Q: What does r2SCAN+rVV10 give for the etch step (*Si)(*SiF)2SiF + Cl(g) → (*Si)(*SiF)SiClF + *SiF• (Cl• breaking the Si-Si chain bond) on Si(110), with one F on each top Si atom (1.25 nm² cell) (remark: its k-points omit Γ, so the gap may be too wide)?
A: The pre-reaction highest occupied energy level of the slab with respect to vacuum is -7.01 eV and the energy of the lowest unoccupied state of the initial slab, referenced to vacuum is -5.02 eV.

Q: What does r2SCAN+rVV10 give for the reaction In-O-H* + InMe3 → In-O-InMe2* + CH4 (next cycle's ligand exchange; following O-H* + InMe3 → O-InMe2* + CH4 and then O-InMe2* + H2O → O-InMe(OH)* + CH4 and then O-InMe(OH)* + H2O → O-In(OH)2* + CH4; the grafted In is bonded to one O and one OH of the surface) on low-cristobalite SiO2(101) carrying 4.9 single (Q³) SiOH groups per 100 Å² (simulation cell of area 1.63 nm²) (remark: the reference surface relaxed to a lower form; the starting fragment isn't quite the equation's)?
A: The vacuum-aligned highest occupied eigenvalue of the initial slab is -7.70 eV, the E_LUMO of the slab vs. vacuum (before the step) is -2.44 eV and the outward dipole moment of the cell at the transition state relative to the unreacted surface is -0.01 e Å.